CoV [Pm-3m], (110) surface, 6.1 Å film by N12 (remark: doubtful: it includes the strain energy of another functional's geometry) => surface energy 2.51 J/m2
TaNb3C2 [Pmn21], (100) surface, 9.2 Å film by LDA (remark: doubtful: it includes the strain energy of another functional's geometry) => surface energy 3.69 J/m2
Pb2SeTe [I41/amd], (100) surface, 15.7 Å film by HSE06 (remark: doubtful) => surface energy 0.12 J/m2
CaNi2Ga2(100) [P4/nmm], t_film = 8.2 Å by rev-vdW-DF2 (remark: doubtful: it includes the strain energy of another functional's geometry) => surface energy 1.26 J/m2
Ti2MoCu(110) [P4/mmm], t_film = 8.9 Å by vdW-DF2 (remark: doubtful: it includes the strain energy of another functional's geometry) => surface energy 1.69 J/m2
samarium oxyfluoride(001) [Pnma], t_film = 6.8 Å by MACE-MPA-0+D3(BJ) (machine-learned potential) => surface energy 1.12 J/m2
Ti3Co2Ga3(10-10) [P-62m], t_film = 11.4 Å by r2SCAN => surface energy 2.45 J/m2
Y2ZrIr3 [P63/mmc], (10-10) surface, 4.9 Å film by PBEsol => surface energy 1.98 J/m2
barium carbide(010) [C2/c], t_film = 4.7 Å by HSE06 => surface energy 0.57 J/m2
Ca4O3F2(110) [C2/m], t_film = 12.6 Å by HSE06 => surface energy 1.47 J/m2
Zr4TiIn3(100) [I4/mmm], t_film = 6.5 Å by PBEsol => surface energy 1.60 J/m2
3R-CaGe2 [R-3m], (11-20) surface, 9.9 Å film by r²SCAN+rVV10 (remark: doubtful: it includes the strain energy of another functional's geometry) => surface energy 1.14 J/m2
Sr2Ca2Mg(110) [I4/mmm], t_film = 8.8 Å by PBEsol => surface energy 0.49 J/m2
Ag2GeTe3 [Cmc21], (010) surface, 3.8 Å film by r2SCAN => surface energy 0.21 J/m2
Nb3Ag2(110) [I4/mmm], t_film = 7.1 Å by r²SCAN+D3(BJ) => surface energy 2.23 J/m2
AgBiSTe [P4/nmm], (100) surface, 4.7 Å film by LDA (remark: doubtful: it includes the strain energy of another functional's geometry) => surface energy 0.27 J/m2
NbCoGe(010) [Pnma], t_film = 3.7 Å by HSE06 (remark: doubtful: it includes the strain energy of another functional's geometry) => surface energy 2.44 J/m2
Co4PtAl5(110) [P4/mmm], t_film = 5.9 Å by PET-OMat-S (machine-learned potential) => surface energy 1.94 J/m2
Fe3Co3Ni [R3m], (11-20) surface, 3.7 Å film by SevenNet-l3i5 (machine-learned potential) => surface energy 2.07 J/m2
BaIr2Sn2(100) [I4/mmm], t_film = 6.7 Å by PBEsol => surface energy 1.14 J/m2
ZrRhAs(10-10) [P-62m], t_film = 22.9 Å by HSEsol (remark: doubtful: it includes the strain energy of another functional's geometry) => surface energy 2.31 J/m2
Ca2RhN2 [I4/mmm], (001) surface, 18.4 Å film by SevenNet-0 (machine-learned potential) => surface energy 0.45 J/m2
MnBSi(010) [P2_1/m], t_film = 7.1 Å by PBEsol => surface energy 2.73 J/m2
neptunium triiodide(0001) [P6_3/m], t_film = 6.8 Å by optPBE-vdW (remark: not the ground state; doubtful: it includes the strain energy of another functional's geometry) => surface energy 0.30 J/m2